When MgB₂O₄ (space group C2/c, No. 15) is calculated with r2SCAN+rVV10, the crystal density is 3.36 g/cc, the decomposition energy (negative if stable) is 17 meV/atom and the E_coh is 6.47 eV per atom. We ran r2SCAN on TiFeCoSi (space group F4̄3m, No. 216) and found that its crystal density is 6.83 g/cc, its decomposition energy (negative if stable) is 37 meV/atom, its E_coh is 5.25 eV per atom and its DOS at the Fermi level is 0.26 per eV per atom. When Gd2Ru2O7 (space group Fd-3m) is calculated with r2SCAN, the crystal density is 7.79 g/cc, the decomposition energy (negative if stable) is -14 meV/atom and the E_coh is 6.08 eV per atom. When ErNbSi (space group I4/mmm, No. 139) is calculated with r2SCAN, the crystal density is 7.92 g/cc, the decomposition energy (negative if stable) is 36 meV/atom and the DOS at the Fermi level is 0.65 per eV per atom. We ran r2SCAN on FePt₂ (space group I4₁/amd, No. 141) and found that its crystal density is 17.09 g/cc, its decomposition energy (negative if stable) is 5 meV/atom, its E_coh is 5.65 eV per atom and its DOS at the Fermi level is 0.65 per eV per atom. We ran r2SCAN+rVV10 on CaAuSb (space group P6₃/mmc, No. 194) and found that its crystal density is 7.91 g/cc, its decomposition energy (negative if stable) is 10 meV/atom, its E_coh is 3.84 eV per atom and its DOS at the Fermi level is 0.04 per eV per atom. When A15 Mo₃Ir is calculated with LDA, the crystal density is 13.45 g/cc, the decomposition energy (negative if stable) is 72 meV/atom and the DOS at the Fermi level is 1.17 per eV per atom. We ran r2SCAN on NaAu₃O₄ (space group Pm3̄n, No. 223) and found that its crystal density is 10.82 g/cc, its decomposition energy (negative if stable) is 32 meV/atom, its E_coh is 3.32 eV per atom and its DOS at the Fermi level is 0.33 per eV per atom. We ran r2SCAN+U on MnGa₂F₆ (space group Pnma, No. 62) and found that its crystal density is 3.92 g/cc and its decomposition energy (negative if stable) is 74 meV/atom. When Th₃Pd₂Ge₄ (space group C2/m, No. 12) is calculated with r2SCAN, the crystal density is 10.06 g/cc, the decomposition energy (negative if stable) is -26 meV/atom, the E_coh is 5.53 eV per atom and the DOS at the Fermi level is 0.38 per eV per atom. When HfPtAl (space group P6̄2c, No. 190) is calculated with r2SCAN, the crystal density is 12.82 g/cc, the decomposition energy (negative if stable) is -78 meV/atom, the E_coh is 6.36 eV per atom and the DOS at the Fermi level is 0.53 per eV per atom. We ran r2SCAN on BaRh₂Ge₂ (space group I4/mmm, No. 139) and found that its crystal density is 7.58 g/cc, its decomposition energy (negative if stable) is -102 meV/atom, its E_coh is 4.96 eV per atom and its DOS at the Fermi level is 0.22 per eV per atom. When Ba₄AsBr₅ (space group Immm, No. 71) is calculated with r2SCAN, the crystal density is 4.18 g/cc, the decomposition energy (negative if stable) is 30 meV/atom and the E_coh is 4.02 eV per atom. We ran r2SCAN on Mg₂SnN (space group P6₃/mmc, No. 194) and found that its crystal density is 4.46 g/cc, its decomposition energy (negative if stable) is 58 meV/atom, its E_coh is 3.43 eV per atom and its DOS at the Fermi level is 0.24 per eV per atom. When Ni₂PdP (space group Cmcm, No. 63) is calculated with r2SCAN, the crystal density is 8.94 g/cc, the decomposition energy (negative if stable) is -25 meV/atom, the E_coh is 4.68 eV per atom and the DOS at the Fermi level is 0.41 per eV per atom. When LaNiAs2 (space group I-4m2) is calculated with r2SCAN+rVV10, the crystal density is 7.11 g/cc, the decomposition energy (negative if stable) is 40 meV/atom, the E_coh is 4.86 eV per atom and the DOS at the Fermi level is 0.40 per eV per atom. We ran r2SCAN on V₆Mo₅Ir (space group Immm, No. 71) and found that its crystal density is 9.56 g/cc, its decomposition energy (negative if stable) is 7 meV/atom, its E_coh is 5.55 eV per atom and its DOS at the Fermi level is 0.51 per eV per atom. We ran r2SCAN on Ca₂MgWO₆ (space group P2₁/c, No. 14) and found that its crystal density is 5.52 g/cc, its decomposition energy (negative if stable) is -22 meV/atom and its E_coh is 6.10 eV per atom. We ran r2SCAN on UNbC₂ (space group R3̄m, No. 166) and found that its crystal density is 11.30 g/cc, its decomposition energy (negative if stable) is -72 meV/atom, its E_coh is 7.33 eV per atom and its DOS at the Fermi level is 0.73 per eV per atom. When Ca2IrGe2 (space group C2/m) is calculated with r2SCAN, the crystal density is 6.47 g/cc, the decomposition energy (negative if stable) is -1 meV/atom, the E_coh is 4.57 eV per atom and the DOS at the Fermi level is 0.35 per eV per atom. When As₂TeSe₂ (space group Pmn2₁, No. 31) is calculated with r2SCAN, the crystal density is 4.47 g/cc, the decomposition energy (negative if stable) is 7 meV/atom and the E_coh is 2.70 eV per atom. When B1 CaPo is calculated with r2SCAN, the crystal density is 5.91 g/cc, the decomposition energy (negative if stable) is -429 meV/atom and the E_coh is 3.78 eV per atom. Experimentally, it has a density of 6.04 g/cm³ (halite type). When Sc2WC2 (space group C2/c) is calculated with r2SCAN, the crystal density is 7.07 g/cc, the decomposition energy (negative if stable) is -38 meV/atom, the E_coh is 6.82 eV per atom and the DOS at the Fermi level is 0.39 per eV per atom. We ran r2SCAN+rVV10 on Ca4N2S (space group Pnma) and found that its crystal density is 2.85 g/cc, its decomposition energy (negative if stable) is -44 meV/atom and its E_coh is 4.54 eV per atom.